Simulation summary

compound  symmetry  theory  remark  formation energy per atom [eV atom⁻¹]  experiment
rhombohedral intermetallic Zr2Rh4AlPb  R-3m, No. 166  LDA  doubtful: it includes the strain energy of another functional's geometry  -0.75  -
PbAlSiH  P3m1  optB88-vdW  -  0.19  -
monoclinic tin molybdenum sulfide SnMoS4  Cm, No. 8  optB88-vdW  -  -0.48  -
AgSi4  Fmmm  PET-MAD-S 1.6 (machine-learned potential)  -  0.38  -
rhombohedral ordered K0.5Li0.5TaO3  R32, No. 155  PBEsol  -  -2.68  -
trigonal Ge3C  P-3m1, No. 164  r2SCAN+rVV10  -  0.55  -
Mg2TlGa  F-43m  PET-MAD-S 1.6 (machine-learned potential)  -  0.09  -
FeSi-type RuSi  P213  PBEsol  -  -0.68  RuSi (phase not stated): formation enthalpy -15.9 kcal/mol (298 K)